Computed values

formula  case  theory  remark  result
fluorinated monoclinic HfO2(-111), with 18.3 F per nm²  surface F atom (bonded to Hf; 0.5 Å below the adsorbate-free surface's top heavy atom) beside intact adsorbed NH3, coverage 0.76 per nm²  r2SCAN on r2SCAN+rVV10 geometries  the surface is metastable, as it has a lower form; a bond of the surface opens  Bader charge on F in the ground state -0.68 e; q_Bader(F) with the core hole (hole charge included) 0.04 e
lanthanum and phosphorus co-doped tetragonal-phase HfO2 (P42/nmc), at 6.25% and 6.25% of cation sites, respectively  fully relaxed Hf28La2P2O64 supercell, one special quasi-random structure  r2SCAN+rVV10  this method missed its lab check; the tetragonal cell is distorted, and is tetragonal only on average; the cell is held, and may deform if free; functionals disagree widely  average low-frequency dielectric constant at constant strain 59.2; minimum principal value of the static relative permittivity tensor at fixed strain 24.5; middle principal static relative permittivity at fixed strain 60.1; largest principal low-frequency dielectric constant, clamped (fixed strain) 93.0
(-111) surface of β-ZrF4  reaction Zr* + F* + H2(g) → ZrH* + HF(g) at a top Zr atom (originally bonded to 6 F), 1.80 nm² slab cell  ωB97M-V//r2SCAN+rVV10  not checked against measurements  ΔE of ligand uptake 2.31 eV
bare GaN(10-10)  band of the torsion of CH3 bonded to N (one mode per cell) at the reacting site after the step Hf(NMe2)4 → Hf(NMe2)3* + NMe2*, 1.0 nm² cell  rev-vdW-DF2  not checked against measurements; the product may have lower forms  IR intensity per cell with the field normal to the surface 0.0 km/mol